Simulation summary

We ran LAK + Boltzmann transport with a constant mean free path on RhP3 (space group Im-3) (r2SCAN structure) (remark: not checked against measurements; its Fermi surface is small, so slight doping could change this greatly) and found that its transverse orbital magnetoresistance Δρ/ρ (averaged over three axes, with field times mean free path at 100 T nm) is 2.9 %, its transverse orbital magnetoresistance Δρ/ρ (averaged over three axes, with field times mean free path at 1000 T nm) is 170 %, its longitudinal orbital magnetoresistance Δρ/ρ (averaged over three axes, with field times mean free path at 100 T nm) is 0.28 % and its longitudinal orbital magnetoresistance Δρ/ρ (averaged over three axes, with field times mean free path at 1000 T nm) is 3.9 %.

We ran r²SCAN+rVV10//rev-vdW-DF2 on the dissociation of adsorbed Ta(NH2)(HI)I to adsorbed Ta(NH2)I and HI on N-terminated ε-TaN(10-11) (remark: the same calculation in rev-vdW-DF2 missed its lab check; only an estimate, as no saddle converged) and found that its activation barrier from the adsorbed reactant is 0.39 eV.

When polar orthorhombic (Pca2_1) HfO2, La on 12.5% of cation sites, Ce on 6.25% of cation sites, compensating O vacancies on 3.12% of O sites (fully relaxed, one Hf26La4Ce2O62 special quasirandom structure (SQS), single-domain, x_1 along the long axis and x_3 along P, with P referenced to fluorite) is calculated with DFT-HSE06 (remark: not checked against measurements; the polar phase is strongly distorted), the elastic constant C11 is 307 GPa, the elastic constant C22 is 376 GPa, the elastic constant C33 is 372 GPa, the elastic constant C23 is 129 GPa, the elastic constant C13 is 96 GPa and the elastic constant C12 is 114 GPa.

We ran RPBE on ruthenium incorporated on the titanium sublattice (RuTi) in rock-salt titanium(IV) carbide (remark: not checked against measurements) and found that its relaxation volume is -1.4 Å³, its slope of the formation energy with tensile biaxial strain in the (001) plane is 32 meV/% and its slope of the formation energy with tensile strain under uniaxial stress along [100] is 13 meV/%.